First-principles data

We ran r2SCAN on the (10-10) face of MgY<sub>3</sub>N [R-3c] (thickness t = 5.9 Å) and found that its mean NN distance is 2.416 Å, its geometric slab thickness excluding atomic radii is 5.755 Å and its minimum atomic pair distance r<sub>min</sub> is 2.069 Å.

We ran HSE06 on neutral Zr on the Sn site (Zr<sub>Sn</sub>) (site 1 of 2) in Au<sub>4</sub>Hf<sub>2</sub>ZrSn<sub>4</sub> [I-42m] (33 atoms per supercell, pure elements as reference) (remark: doubtful: it includes the strain energy of another functional's geometry) and found that its ΔE<sub>f</sub> is 2.18 eV.

When the (100) surface of SrPdMnGe2 [I-4m2] (4.3 Å film) is calculated with HSE06, the total magnetic moment per atom is 0.76 μB per atom.

When the (11-20) face of MgZn<sub>2</sub>P<sub>2</sub> [P-3m1] (thickness t = 9.8 Å) is calculated with LAK, the calculated E<sub>g</sub> is 1.14 eV.

When the (010) face of Ir<sub>2</sub>NiCu<sub>2</sub>Al<sub>5</sub> [Amm2] (thickness t = 8.3 Å) is calculated with r2SCAN+rVV10 (remark: doubtful: it includes the strain energy of another functional's geometry), the surface energy γ is 1.75 J m-2.

We ran PBEsol on the (100) face of TaNbC<sub>2</sub> [P4/nmm] (thickness t = 7.9 Å) and found that its surface energy γ is 3.55 J m-2.

We ran r2SCAN+D3(BJ)-ATM on the (010) face of Ca<sub>2</sub>ZrO<sub>4</sub> [Pbam] (thickness t = 14.7 Å) and found that its EA is 1.16 eV.

We ran r2SCAN on NiAs-type MgTe [P6<sub>3</sub>/mmc] and found that its calculated widest DOS gap near the Fermi level E<sub>F</sub> is 1.359 eV and its calculated HOMO-LUMO energy gap ΔE<sub>HL</sub> is 1.359 eV. Experiment gives MgTe (phase not stated) a band gap of 3.49 eV.

When an Al-for-Pt substitution (Al<sub>Pt</sub>) (next to 8 Pt and 4 V) in VCrPt<sub>6</sub> [P4/mmm] (1 in every 24 substituted) is calculated with PBEsol+DMFT, the largest long-lived d-shell local moment in the paramagnetic state is 3.842 Bohr magnetons and the maximum equal-time d-shell moment is 4.012 Bohr magnetons.

When a substitutional Fe dopant (Fe<sub>Sb</sub>) in rhombohedral Sb [R-3m] (1 in every 32 substituted) is calculated with AM05 (remark: doubtful: it includes the strain energy of another functional's geometry), the ΔE<sub>sub</sub> is 1.80 eV.

When the (001) face of BaTiS<sub>4</sub> [C2/c] (thickness t = 8.3 Å) is calculated with HSE06, the calculated E<sub>g</sub> is 2.35 eV.

We ran PBEsol on Cs<sub>4</sub>KH<sub>5</sub> [R-3m] and found that its bulk modulus B is 11 GPa.

We ran LDA on a neutral S-site vacancy (V<sub>S</sub>) (next to 2 As) in a sheet of AsS<sub>2</sub> (30 atoms/cell) (remark: doubtful) and found that its E<sub>vac</sub> − E<sub>VBM</sub> is 5.64 eV.

We ran HSE06 on a Cu-for-Ag substitution (Cu<sub>Ag</sub>) (5-fold site) in BaAg<sub>3</sub>Sn [I4mm] (1 in every 15 substituted) and found that its electronic density of states near the Fermi level (within about 0.4 eV) is 0.343 states/eV per atom.

When ZrSn<sub>2</sub>S<sub>6</sub> [P-31m] is calculated with r2SCAN+D3(BJ), the formation energy is -0.95 eV/atom.

We ran r2SCAN on Cd substituting for Si (site 2 of 2) in α-Si3N4 [P31c] (1 in 12) and found that its a-axis length is 7.977 Å, its unit cell dimension c is 5.636 Å, its mean distance between the dopant and its 4 nearest neighbours is 2.090 Å and its relative change in volume per atom is 5.351 %.